Calculated properties

When CsDyZnTe3 in Cmcm (at 300 K) is calculated with r2SCAN+rVV10, the κL along a in a single 100 nm grain is 1.4 W/(m K), the phonon thermal conductivity in the b direction inside one 100 nm grain is 0.37 W/(m K) and the grain-interior phonon thermal conductivity parallel to c at 100 nm grain size is 0.94 W/(m K).
When B8O in Cm (at 600 K) is calculated with r2SCAN meta-GGA, the κL along a in a single 100 nm grain is 22 W/(m K), the phonon thermal conductivity in the b direction inside one 100 nm grain is 20 W/(m K) and the grain-interior phonon thermal conductivity parallel to c at 100 nm grain size is 16 W/(m K).
We ran r2SCAN+rVV10 on La2ZrSe5 in Pnma (at 600 K) and found that its κL along a in a single 100 nm grain is 0.63 W/(m K), its phonon thermal conductivity in the b direction inside one 100 nm grain is 1.1 W/(m K) and its grain-interior phonon thermal conductivity parallel to c at 100 nm grain size is 0.88 W/(m K).
When P2 Pd3 S2 Se6 in P-3m1 (absolute temperature 300 K) is calculated with r2SCAN+rVV10, the κL along a in a single 100 nm grain is 1.3 W/(m K), the phonon thermal conductivity in the b direction inside one 100 nm grain is 1.3 W/(m K) and the grain-interior phonon thermal conductivity parallel to c at 100 nm grain size is 0.83 W/(m K).
When Ag1 Bi2 O6 Rh1 in R3 (absolute temperature 300 K) is calculated with r2SCAN meta-GGA, the κL along a in a single 100 nm grain is 1.1 W/(m K), the phonon thermal conductivity in the b direction inside one 100 nm grain is 1.1 W/(m K) and the grain-interior phonon thermal conductivity parallel to c at 100 nm grain size is 0.98 W/(m K).
When lithium nitridotungstate in P4₂/nmc (absolute temperature 600 K) is calculated with r2SCAN meta-GGA, the κL along a in a single 100 nm grain is 3.3 W/(m K), the phonon thermal conductivity in the b direction inside one 100 nm grain is 3.3 W/(m K) and the grain-interior phonon thermal conductivity parallel to c at 100 nm grain size is 3.7 W/(m K).
When Co2 O3 Te1 in C2/c (absolute temperature 600 K) is calculated with r2SCAN+U, the κL along a in a single 100 nm grain is 3.1 W/(m K), the phonon thermal conductivity in the b direction inside one 100 nm grain is 1.1 W/(m K) and the grain-interior phonon thermal conductivity parallel to c at 100 nm grain size is 2.0 W/(m K).
When vanadium dioxide in I4/m (absolute temperature 300 K) is calculated with r2SCAN+U, the κL along a in a single 100 nm grain is 4.1 W/(m K), the phonon thermal conductivity in the b direction inside one 100 nm grain is 4.1 W/(m K) and the grain-interior phonon thermal conductivity parallel to c at 100 nm grain size is 13 W/(m K).
When Tl2CdSnTe4 in I-42m (at 300 K) is calculated with r2SCAN+rVV10, the κL along a in a single 100 nm grain is 0.22 W/(m K), the phonon thermal conductivity in the b direction inside one 100 nm grain is 0.22 W/(m K) and the grain-interior phonon thermal conductivity parallel to c at 100 nm grain size is 0.55 W/(m K).
When Ca3 Mn1 Ni1 O6 in R-3c (absolute temperature 300 K) is calculated with r2SCAN+U, the κL along a in a single 100 nm grain is 3.1 W/(m K), the phonon thermal conductivity in the b direction inside one 100 nm grain is 3.1 W/(m K) and the grain-interior phonon thermal conductivity parallel to c at 100 nm grain size is 4.9 W/(m K).
When chromium(II,III) fluoride in C2/c (absolute temperature 300 K) is calculated with r2SCAN+U, the κL along a in a single 100 nm grain is 2.0 W/(m K), the phonon thermal conductivity in the b direction inside one 100 nm grain is 4.1 W/(m K) and the grain-interior phonon thermal conductivity parallel to c at 100 nm grain size is 4.0 W/(m K).
We ran r2SCAN+U on double perovskite Ca₂FeTaO₆ (absolute temperature 300 K) and found that its κL along a in a single 100 nm grain is 3.9 W/(m K), its phonon thermal conductivity in the b direction inside one 100 nm grain is 3.6 W/(m K) and its grain-interior phonon thermal conductivity parallel to c at 100 nm grain size is 3.8 W/(m K).
We ran r2SCAN+rVV10 on sanguite (potassium copper trichloride) in P2₁/c (absolute temperature 300 K) and found that its κL along a in a single 100 nm grain is 0.54 W/(m K), its phonon thermal conductivity in the b direction inside one 100 nm grain is 0.51 W/(m K) and its grain-interior phonon thermal conductivity parallel to c at 100 nm grain size is 0.70 W/(m K).
We ran r2SCAN+U on Ga4 O9 V2 in P-3c1 (absolute temperature 600 K) and found that its κL along a in a single 100 nm grain is 2.8 W/(m K), its phonon thermal conductivity in the b direction inside one 100 nm grain is 2.8 W/(m K) and its grain-interior phonon thermal conductivity parallel to c at 100 nm grain size is 3.4 W/(m K).
When Ba1 Li1 P1 in P6₃/mmc (absolute temperature 300 K) is calculated with r2SCAN+rVV10, the κL along a in a single 100 nm grain is 2.2 W/(m K), the phonon thermal conductivity in the b direction inside one 100 nm grain is 2.2 W/(m K) and the grain-interior phonon thermal conductivity parallel to c at 100 nm grain size is 1.9 W/(m K).
We ran r2SCAN meta-GGA on O9 Sb3 Y1 in P2₁/m (absolute temperature 300 K) and found that its κL along a in a single 100 nm grain is 6.7 W/(m K), its phonon thermal conductivity in the b direction inside one 100 nm grain is 9.3 W/(m K) and its grain-interior phonon thermal conductivity parallel to c at 100 nm grain size is 6.1 W/(m K).